Simulation summary

In1 Mg4 Sb1 (R-3m, #166) was studied in rSCAN, where its D(E) averaged from about 0.4 eV below to about 0.4 eV above EF equals 0.185 states/eV per atom.
Within PBE, a neutral Cd vacancy (next to 3 S and 1 Se) in ordered Cd0.5Zn0.5S0.5Se0.5 (P3m1, #156) (32-atom cell, from the pure elements) is found to have a formation energy E_f of 3.42 eV.
Within LAK, In substituting for Ga (site 1 of 3) in Ga5Al2Sb7 (Imm2) (1 in 10) (remark: doubtful: it includes the strain energy of another functional's geometry) is found to have a substitutional energy of 0.00 eV.
Within MACE-MPA-0 (machine-learned potential), Pt2Al3Ga (Pn-3m) is found to have an E_f of -0.82 eV atom⁻¹.